DFT results

wurtzite-type GaN with strontium substituted on 4.17% and germanium on 4.17% of the cation sites (stress-free, one quasi-random Ga44Sr2Ge2N48 cell) was studied in r²SCAN+rVV10 (remark: not checked against measurements), where its static dielectric tensor component ε_11 = ε_22 at constant strain (3 ∥ c) equals 9.93 and its clamped static relative permittivity along the c axis equals 11.00.
wurtzite ZnS doped with 33.3% Ca on the cation sites (stress-free, one quasi-random Zn32Ca16S48 cell) was studied in DFT-LDA (remark: not checked against measurements), where its static dielectric tensor component ε_11 = ε_22 at constant strain (3 ∥ c) equals 10.26, its clamped static relative permittivity along the c axis equals 11.48, its high-frequency dielectric constant perpendicular to the c axis equals 5.70 and its electronic dielectric constant along [0001] equals 5.81.